First-principles data

Fe<sub>3</sub>S<sub>8</sub> (R-3) by r2SCAN meta-GGA => C11 217 GPa, C12 48.9 GPa, C13 54.2 GPa, C33 211 GPa, C44 106 GPa, C14 19.8 GPa
Bi<sub>2</sub>NiO<sub>6</sub> (P4<sub>2</sub>/mnm) by r2SCAN+U => C11 182 GPa, C12 131 GPa, C13 119 GPa, C33 320 GPa, C44 66.1 GPa, C66 152 GPa
BABF (P6<sub>3</sub>/m) by r2SCAN meta-GGA => C11 166 GPa, C12 77.7 GPa, C13 40.9 GPa, C33 98.2 GPa, C44 44.1 GPa
La<sub>4</sub>YBi<sub>5</sub> (I4/m) by r2SCAN+rVV10 => C11 119 GPa, C12 29.0 GPa, C13 14.9 GPa, C33 133 GPa, C44 19.7 GPa, C66 33.8 GPa
Ba<sub>2</sub>NiIrZn<sub>6</sub> (R-3m) by r2SCAN meta-GGA => C11 102 GPa, C12 32.3 GPa, C13 52.6 GPa, C33 87.8 GPa, C44 45.1 GPa, C14 -28.0 GPa
TiMoC<sub>2</sub> (R3m) by r2SCAN meta-GGA => C11 581 GPa, C12 159 GPa, C13 157 GPa, C33 688 GPa, C44 214 GPa, C14 -5.4 GPa
MgTiIr<sub>2</sub> (Fm-3m) by r2SCAN meta-GGA => C11 372 GPa, C12 137 GPa, C44 133 GPa
MgScRhO<sub>4</sub> (Imma) by r2SCAN meta-GGA => C44 60.2 GPa, C55 63.8 GPa, C66 58.4 GPa
Ni4Mo4O17(O2) (P1) by r2SCAN+U => C11 80.6 GPa, C12 26.7 GPa, C13 22.0 GPa, C22 124 GPa, C23 31.2 GPa, C33 114 GPa
rubidium tetraborate (P-1) by r2SCAN meta-GGA => C24 3.7 GPa, C25 7.0 GPa, C26 -0.9 GPa, C34 -12.8 GPa, C35 -11.9 GPa, C36 0.3 GPa
FeRh<sub>4</sub>Zn<sub>2</sub>Si (P4/mmm) by r2SCAN meta-GGA => C11 364 GPa, C12 141 GPa, C13 163 GPa, C33 331 GPa, C44 109 GPa, C66 90.0 GPa
sodium manganese carbonophosphate (P2<sub>1</sub>/m) by r2SCAN+U => C46 -0.3 GPa
Ca3Fe2Si4O14 (C2/c) by r2SCAN+U => C44 28.3 GPa, C55 63.8 GPa, C66 51.9 GPa, C15 4.1 GPa, C25 11.1 GPa, C35 6.2 GPa
Sc2MnGaC (P4/mmm) by r2SCAN meta-GGA => C11 256 GPa, C12 24.9 GPa, C13 47.6 GPa, C33 232 GPa, C44 86.3 GPa, C66 60.1 GPa
CuMn<sub>2</sub>Fe<sub>3</sub>(PO<sub>4</sub>)<sub>6</sub> (P1) by r2SCAN+U => C24 9.8 GPa, C25 -1.0 GPa, C26 23.8 GPa, C34 6.6 GPa, C35 -16.9 GPa, C36 13.7 GPa
Cu4O(PO4)2 (P-1) by r2SCAN meta-GGA => C11 229 GPa, C12 45.0 GPa, C13 95.1 GPa, C22 92.9 GPa, C23 42.1 GPa, C33 190 GPa
La4YN5 (I4) by r2SCAN meta-GGA => C11 228 GPa, C12 78.5 GPa, C13 104 GPa, C33 126 GPa, C44 67.9 GPa, C66 67.2 GPa
SrRh<sub>5</sub>As<sub>2</sub> (Immm) by r2SCAN meta-GGA => C11 212 GPa, C12 109 GPa, C13 112 GPa, C22 300 GPa, C23 118 GPa, C33 213 GPa
Cu3Mn3S8 (R-3m) by r2SCAN meta-GGA => C11 141 GPa, C12 58.8 GPa, C13 54.7 GPa, C33 150 GPa, C44 26.3 GPa, C14 9.7 GPa
TbCoGa (Pnma) by r2SCAN meta-GGA => C11 120 GPa, C12 47.0 GPa, C13 57.3 GPa, C22 118 GPa, C23 82.9 GPa, C33 137 GPa
La<sub>2</sub>Ni<sub>2</sub>O<sub>5</sub> (P4<sub>2</sub>/m) by r2SCAN+U => C16 23.7 GPa
TiTaRhAu (P4mm) by r2SCAN meta-GGA => C11 249 GPa, C12 181 GPa, C13 161 GPa, C33 218 GPa, C44 114 GPa, C66 114 GPa
Rh<sub>4</sub>IrIn<sub>5</sub> (P4/mmm) by r2SCAN meta-GGA => C11 267 GPa, C12 109 GPa, C13 157 GPa, C33 215 GPa, C44 90.2 GPa, C66 81.0 GPa
SrCuNi2F8 (Cmmm) by r2SCAN+U => C11 193 GPa, C12 17.0 GPa, C13 85.7 GPa, C22 140 GPa, C23 30.7 GPa, C33 173 GPa
MnTaWO6 (P42nm) by r2SCAN+U => C11 259 GPa, C12 163 GPa, C13 149 GPa, C33 332 GPa, C44 84.1 GPa, C66 179 GPa
Sc<sub>4</sub>Rh<sub>5</sub>Al (P4/mmm) by r2SCAN meta-GGA => C11 259 GPa, C12 116 GPa, C13 104 GPa, C33 279 GPa, C44 63.9 GPa, C66 69.8 GPa
Ba<sub>2</sub>In<sub>2</sub>Si<sub>3</sub>O<sub>10</sub>S (Pca2<sub>1</sub>) by r2SCAN meta-GGA => C11 188 GPa, C12 64.6 GPa, C13 68.8 GPa, C22 115 GPa, C23 58.1 GPa, C33 144 GPa
PdAu<sub>2</sub>Zn<sub>6</sub> (C2/m) by r2SCAN meta-GGA => C11 193 GPa, C12 107 GPa, C13 82.3 GPa, C22 151 GPa, C23 135 GPa, C33 162 GPa
Sc4Bi2AsP (P2/m) by r2SCAN meta-GGA => C44 58.8 GPa, C55 58.1 GPa, C66 42.9 GPa, C15 -14.8 GPa, C25 15.0 GPa, C35 0.3 GPa
Sc<sub>6</sub>Pt<sub>5</sub>Ge (P2/m) by r2SCAN meta-GGA => C44 54.3 GPa, C55 27.9 GPa, C66 38.0 GPa, C15 -6.7 GPa, C25 5.5 GPa, C35 6.3 GPa
AgAlP<sub>2</sub>S<sub>6</sub> (C2) by r2SCAN+rVV10 => C44 7.3 GPa, C55 8.4 GPa, C66 39.3 GPa, C15 0.6 GPa, C25 -1.1 GPa, C35 -0.2 GPa
SrNbVO<sub>6</sub> (P3) by r2SCAN meta-GGA => C15 20.8 GPa